DFT results

amorphous SiO2 with 4.1 OH per nm², reaction C2H2N3* + H2O → triazole + OH* at a full inhibitor layer of 1,2,4-triazole (bound by triazole + OH* → C2H2N3* + H2O; 3.4 per nm²), 1.45 nm² cell by r2SCAN+rVV10 (remark: one patch of a glass that a learned potential made; the slab has a lower form) -> length of the new O-Si bond in the product 1.62 Å
regular Si-Si bond with added 2 H near the interface of SiO2 on Si(001) (model 2), distance from interface 1 into the Si: 1.9 Å by HSE06 (remark: one site in one model; the defect moves or rebonds away from this site; not checked against measurements) -> passivation reaction energy (negative if exothermic) exchanging atoms with H2 molecules (Fermi level at mid-gap of Si) -0.08 eV
gaseous Sb(SiH3)3, name: tris(silyl)antimony by PBE0-D3(BJ)//ωB97X-D3(BJ) (remark: not checked against measurements) -> vertical ionization energy 8.83 eV, adiabatic ionization energy 7.84 eV, adiabatic electron affinity 0.34 eV, anion vertical detachment energy 1.52 eV
gallium(III) arsenide, substitutional Ti on the Ga site, spin magnetic moments of 1 and 2 μB in charge states 0 and -1, respectively by r2SCAN (remark: one charge would lose its carrier to a band) -> mass-weighted displacement ΔQ between the charge states (0/-1) 1.16 amu^½ Å, largest displacement of an atom between the charge states (0/-1) 0.03 Å
Ba + Hf system (two neutral atoms in free space), lowest-energy state found, with respect to the isolated atoms by scalar-relativistic PBE0 (remark: not checked against measurements) -> interaction energy (0.9 Å apart) 480.6 eV, interaction energy (1 Å apart) 308.2 eV
gas-phase reaction e + WSF2 → WSF + F⁺ + 2e by PBE0-D3(BJ)//ωB97X-D3(BJ) (remark: not checked against measurements) -> thermochemical threshold energy at 0 K 23.26 eV
adsorbed CHC on the silicon-terminated (210) surface of HfSi (indexed with b < c < a) by rev-vdW-DF2 (remark: this method missed its lab check) -> formation energy (against CH4(g) and H2(g)) 2.87 eV
amorphous InGaZnO4 cooled from the melt at 270 K/ps, In atom (bonded to 5 O and 1 H; to 5 O without the defect; 1.93 Å from the defect) at interstitial H (charge -1; as H on metal; nearest metals In at 1.8 Å, In at 1.9 Å, In at 2.6 Å, Zn at 3.2 Å and In at 3.6 Å) by r2SCAN (remark: such values missed their lab check, which had only other elements; a learned potential made the glass; usually not the lowest form at this charge) -> quadrupole coupling C_Q of ¹¹⁵In -199 MHz, field-gradient asymmetry η 0.44